Co-Cu compound CoCu (Cmmm) by PET-OMat-S (machine-learned potential) -> lowest optical phonon frequency at Γ (imaginary shown as negative) -70.88 cm^-1
Ta3Nb5N8 (Imm2), +1.2% uniaxial strain along [001] by DFT (PBE) -> maximum distance from Nb to its first-shell neighbors 2.247 Å, average transverse strain -0.288 %